Computed values

bond-breaking step HCOOH* → COOH* + hydrogen adatom on molybdenum (110) with a preadsorbed CO density of 10.7 nm⁻², 1.12 nm² surface supercell by rev-vdW-DF2 (remark: this method missed its lab check on clean surfaces' barriers; the barrier may be too high, as the path starts above the reactants' lowest state) -> E$_{TS}$ − E$_{IS}$, with the adsorbed reactant as initial state 0.88 eV, reverse E$_{a}$ relative to isolated adsorbed products 1.20 eV, difference in gas-referenced transition-state energy between the covered and clean surfaces (covered − clean) 1.43 eV
reaction Ru(Me-amd)2(CO)2* → Ru(CH3NC(CH3)NCH2)(Me-amd)(CO)2* + H* on Ru(0001), Me-amd: N,N'-dimethylacetamidinate by optB88-vdW//rev-vdW-DF2 (remark: the same calculation in rev-vdW-DF2 missed its lab check) -> E$_{TS}$ − E$_{IS}$, with the adsorbed reactant as initial state 0.49 eV, saddle-point energy with respect to the gaseous reactant -4.12 eV
loss of one H atom from adsorbed Ni(CH$_{2}$CHCH$_{2}$)$_{2}$ to the surface, forming Ni(CH$_{2}$CHCH$_{2}$)(CH$_{2}$CHCH)* and H*, on Al-terminated NiAl(100) by optB88-vdW//rev-vdW-DF2 (remark: the same calculation in rev-vdW-DF2 missed its lab check) -> E$_{TS}$ − E$_{IS}$, with the adsorbed reactant as initial state 0.78 eV, saddle-point energy with respect to the gaseous reactant -2.95 eV
hydrogen loss from adsorbed CH$_{3}$OH (CH$_{3}$OH* → CH$_{3}$O* + H*) on the Rh(111) slab carrying 1.9 preadsorbed C5H4Me groups per nm², 1.57 nm² surface supercell by r²SCAN+rVV10//rev-vdW-DF2 (remark: the same calculation in rev-vdW-DF2 missed its lab check on clean surfaces' barriers; the slab's lower magnetic state isn't used) -> E$_{TS}$ − E$_{IS}$, with the adsorbed reactant as initial state 0.57 eV, reverse E$_{a}$ relative to isolated adsorbed products 0.88 eV
reaction Si2H6* → 2 SiH3* on Si-terminated IrSi(011) (axes b < a < c) precovered with 2.5 CH2CHCH2 per nm², 1.57 nm² surface supercell by optB88-vdW//rev-vdW-DF2 (remark: the same calculation in rev-vdW-DF2 missed its lab check on clean surfaces' barriers; it may split as it lands; the path may rise further; only an estimate, as no saddle converged) -> E$_{TS}$ − E$_{IS}$, with the adsorbed reactant as initial state 0.39 eV
reaction Al(N(CH3)2)(iPr-amd)* → Al(N(CH3)2)* + iPr-amd* on Al-terminated Ni2Al3(10-11), iPr-amd: N,N'-diisopropylacetamidinate by optB88-vdW//rev-vdW-DF2 (remark: the same calculation in rev-vdW-DF2 missed its lab check; a much lower path may exist; DFT didn't follow the whole path) -> E$_{TS}$ − E$_{IS}$, with the adsorbed reactant as initial state 1.52 eV
reaction AlH2(N(CH3)2)* → AlH2* + N(CH3)2* on Al/Cu-terminated θ-CuAl2(101) by RPBE//rev-vdW-DF2 -> E$_{TS}$ − E$_{IS}$, with the adsorbed reactant as initial state 0.62 eV, saddle-point energy with respect to the gaseous reactant -0.42 eV
Si$_{3}$H$_{8}$* → SiH$_{3}$SiH$_{2}$* + SiH$_{3}$* on Si/TaSi$_{2}$(10$\bar{1}$2) (Si-terminated substrate, 11.8 added Si/nm²), 1.53 nm² surface supercell by RPBE//rev-vdW-DF2 (remark: the reactant is unbound in this method, so this means little) -> E$_{TS}$ − E$_{IS}$, with the adsorbed reactant as initial state 1.21 eV